Calculated properties

At the EAM (force field) level, TiTa in Cmmm, no. 65 (+3% uniaxial strain along [100]) shows a cell volume per atom of 17.9 Å3/atom.